DFT results

When S substituting for O in RbGdO2 (R-3m) (1 in 14) is calculated with DD-RSH-CAM, the calculated largest energy gap near the Fermi level is 5.594 eV, the calculated energy of the lowest unoccupied state relative to the highest occupied state is 5.594 eV, the total spin magnetic moment of the cell is 49 μB and the largest on-site spin moment is 6.994 μB.
When H substituting for O (site 2 of 2) in ScInO3 (R3) (1 in 24) is calculated with GGA-PBEsol, the calculated largest energy gap near the Fermi level is 2.633 eV and the calculated energy of the lowest unoccupied state relative to the highest occupied state is 0.100 eV.
When RbNaAgSb (P21/m) is calculated with r2SCAN meta-GGA, the calculated largest energy gap near the Fermi level is 0.900 eV and the calculated energy of the lowest unoccupied state relative to the highest occupied state is 0.900 eV.
We ran MS-PBEl on Sb_Pb (site 1 of 2) in lead tin sulfide Pb₇SnS₈ (I4/mmm, No. 139) (1-in-14 replacement) and found that its calculated largest energy gap near the Fermi level is 0.429 eV and its calculated energy of the lowest unoccupied state relative to the highest occupied state is 0.000 eV.
We ran r2SCAN meta-GGA on CaB₂C₂ (I4/mcm, No. 140) and found that its calculated largest energy gap near the Fermi level is 0.669 eV and its calculated energy of the lowest unoccupied state relative to the highest occupied state is 0.669 eV.
We ran HSE06 hybrid DFT on Si_Ge× (site 3 of 3) in Si₅Ge₃Sn₂ (Imm2, No. 44) (30-atom simulation cell) and found that its calculated largest energy gap near the Fermi level is 0.522 eV and its calculated energy of the lowest unoccupied state relative to the highest occupied state is 0.522 eV.
We ran B3PW91 on V_N× (next to 2 Al and 2 Sc) in scandium aluminum nitride Sc₅Al₃N₈ (P-4, No. 81) (32-atom simulation cell) and found that its calculated largest energy gap near the Fermi level is 1.156 eV, its calculated energy of the lowest unoccupied state relative to the highest occupied state is 1.014 eV, its total spin magnetic moment of the cell is 1 μB and its largest on-site spin moment is 0.131 μB.
We ran DD-RSH-CAM on the strontium tin oxide SrSnO₃ (Imma, No. 74) and found that its calculated largest energy gap near the Fermi level is 4.924 eV and its calculated energy of the lowest unoccupied state relative to the highest occupied state is 4.924 eV. In experiments on SrSnO3 (orthorhombic, Pnma), the optical gap is 3.88 eV (powder, UV-Vis reflectance).
When the cesium rubidium sulfide CsRbS₂ (Imm2, No. 44) is calculated with M08-SO, the calculated largest energy gap near the Fermi level is 4.054 eV and the calculated energy of the lowest unoccupied state relative to the highest occupied state is 4.054 eV.
When a neutral Ga-on-Sc antisite (site 3 of 4) in Sc7GaN8 (C2/m) (32-atom cell) is calculated with HSE06 hybrid DFT, the calculated largest energy gap near the Fermi level is 1.505 eV and the calculated energy of the lowest unoccupied state relative to the highest occupied state is 1.505 eV.
We ran HSE06 hybrid DFT on Na_Li in cesium lithium mercury telluride CsLiHgTe₂ (I-4m2, No. 119) (1-in-5 replacement) and found that its calculated largest energy gap near the Fermi level is 1.410 eV and its calculated energy of the lowest unoccupied state relative to the highest occupied state is 1.410 eV.
We ran HISS on a sheet of CaTlTeI and found that its calculated largest energy gap near the Fermi level is 3.163 eV and its calculated energy of the lowest unoccupied state relative to the highest occupied state is 3.163 eV.